cleavage of the Al–O bond by NH3 in water for the Al(OH)2(H2O)-OAl(OH)2(H2O) cluster model of Al2O3, 3 further explicit waters, etchant at 1 mol/L, a path on which the metal first binds the new group | r2SCAN-D4/SMD//B3LYP-D4 (remark: this method missed its lab check; includes the metal's uptake of water; the metal may hold too few waters; forms with a further bridge, which can be much lower, were left out) | complexation free energy at 25 °C (reactant complex minus separated reactants): -36.1 kJ/mol | activation free energy from the separated reactants to the first transition state (Al–N bond formation) at 25 °C: 5.6 kJ/mol | G(intermediate) − G(separated reactants) at 25 °C (bond intact, new non-aqua ligand on the metal): -23.3 kJ/mol | Gibbs energy of the Al–O cleavage transition state (TS2) at 25 °C measured from the reactants at infinite separation: 14.0 kJ/mol | Gibbs free energy of the product complex relative to the separated reactants at 25 °C: -0.1 kJ/mol
aqueous oxidation of the Si-C bond of Si(OH)3-CH2SiH3 (a cluster model of SiC or SiCO) by H2SO5, 3 further explicit waters, etchant at 1 mol/L, its parts already together, multistep oxidation | r2SCAN-D4/SMD//B3LYP-D4 (remark: this method missed its lab check) | complexation free energy at 25 °C (reactant complex minus separated reactants): 6.8 kJ/mol | ΔG(separated reactants → TS1) for Si-O formation with 2 H transfers at 25 °C: 59.7 kJ/mol | ΔG(INT) vs. separated reactants (adduct, 25 °C): 50.5 kJ/mol | Gibbs energy of the second transition state relative to the separated reactants (C-O forms, Si-C breaks, O-O breaks and H transfer, 25 °C): 90.1 kJ/mol | Gibbs free energy of the product complex relative to the separated reactants at 25 °C: -302.4 kJ/mol
the aqueous oxidation of the Si-H bond of Si(OSiH3)3-H (a cluster model of silicon's native oxide) by H2O2 with NH3, 3 further explicit waters, etchant at 1 mol/L, its parts already together, multistep oxidation | ωB97M-V/C-PCM//B3LYP-D4 (remark: this method missed its lab check) | complexation free energy at 25 °C (reactant complex minus separated reactants): 43.3 kJ/mol | activation free energy from the separated reactants to the first transition state (Si–O bond formation) at 25 °C: 73.0 kJ/mol | ΔG(INT) vs. separated reactants (adduct, 25 °C): 37.7 kJ/mol | relative Gibbs energy of TS2 at 25 °C (forming H–O, breaking Si–H and O–O, separated reactants = 0): 92.7 kJ/mol | Gibbs free energy of the product complex relative to the separated reactants at 25 °C: -428.7 kJ/mol
aqueous-phase breaking of the Si-Cl bond of SiH3-Cl by the F⁻ ion, 3 further explicit waters, etchant at 1 mol/L, associative path | r2SCAN-D4/SMD//B3LYP-D4 (remark: this method missed its lab check) | complexation free energy at 25 °C (reactant complex minus separated reactants): 28.7 kJ/mol | ΔG(INT) vs. separated reactants (adduct, 25 °C): -26.1 kJ/mol | Gibbs free energy of the product complex relative to the separated reactants at 25 °C: -36.4 kJ/mol
the aqueous cleavage of the Ta-O bond of TaO(OH)2-OTaO(OH)2 (a cluster model of Ta2O5) by acid hydrolysis with H3O⁺, no further explicit waters, etchant at 1 mol/L, hydrolysis | PBE0-D3(BJ)/SMD//B3LYP-D4 (remark: this method missed its lab check; includes the metal's uptake of water; the metal may hold too few waters; with so few waters the separated reactants lie too high, so the etchant seems too reactive; forms with a further bridge, which can be much lower, were left out) | complexation free energy at 25 °C (reactant complex minus separated reactants): -65.8 kJ/mol | activation free energy ΔG‡ for breaking the Ta-O bond at 25 °C (referenced to infinitely separated reactants): -10.0 kJ/mol | Gibbs free energy of the product complex relative to the separated reactants at 25 °C: -24.3 kJ/mol
the aqueous cleavage of the Si-N bond of Si(NH2)2F-NHSiH3 (a cluster model of silicon nitride) by F⁻, 1 further explicit water, etchant at 1 mol/L, associative path | DLPNO-CCSD(T)/CBS//B3LYP-D4 plus ωB97M-V/SMD solvation (remark: this method missed its lab check; with so few waters the separated reactants lie too high, so the etchant seems too reactive) | complexation free energy at 25 °C (reactant complex minus separated reactants): 12.7 kJ/mol | activation free energy from the separated reactants to the first transition state (Si–F bond formation) at 25 °C: 26.8 kJ/mol | ΔG(INT) vs. separated reactants (adduct, 25 °C): -27.9 kJ/mol | ΔG‡ of the second TS (Si–N scission with H transfer, 25 °C) measured from the separated reactants: 60.0 kJ/mol | Gibbs free energy of the product complex relative to the separated reactants at 25 °C: -45.3 kJ/mol
aqueous oxidation of the Si-Si bond of SiH3-SiH3 (a cluster model of silicon) by H2O2 with HF, 3 further explicit waters, etchant at 1 mol/L, its parts already together, one-step oxidation | ωB97M-V/SMD//B3LYP-D4 (remark: this method missed its lab check) | complexation free energy at 25 °C (reactant complex minus separated reactants): 27.0 kJ/mol | Gibbs energy of the transition state relative to the separated reactants (2 Si-O bonds form, Si-Si breaks, O-O breaks and 4 H transfers, 25 °C): 133.3 kJ/mol | Gibbs free energy of the product complex relative to the separated reactants at 25 °C: -481.1 kJ/mol
aqueous cleavage of the Si-O bond of Si(OSiH3)2F-OSiH3 (a cluster model of SiO2) by water (helped by NH4⁺), 3 further explicit waters, etchant at 1 mol/L, associative path | ωB97M-V/C-PCM//B3LYP-D4 (remark: this method missed its lab check) | complexation free energy at 25 °C (reactant complex minus separated reactants): 42.3 kJ/mol | activation free energy from the separated reactants to the first transition state (Si–O bond formation) at 25 °C: 59.8 kJ/mol | Gibbs energy change from the separated reactants to the first intermediate (adduct) at 25 °C: 53.5 kJ/mol | relative Gibbs energy of the adduct INT2 (25 °C, separated reactants as zero): 81.7 kJ/mol | free energy of adduct intermediate IM3 with respect to the isolated reactants at 25 °C: 72.3 kJ/mol | Gibbs free energy of the product complex relative to the separated reactants at 25 °C: 42.8 kJ/mol